Calculated properties

Crystal, Symmetry, System, Method, Remark, Average in-plane stress (tensile positive) [GPa]
inverse Heusler Mn2CoGe, -, "-2.25% biaxial strain in the (001) plane, other dimensions held", r2SCAN, "doubtful: the run may have ended in a false, metastable or unconverged electronic or spin state", -5.517
LaRhPdSbAs, P4/nmm, "-4.5% biaxial strain in the (001) plane, other dimensions held", r2SCAN, -, -15.20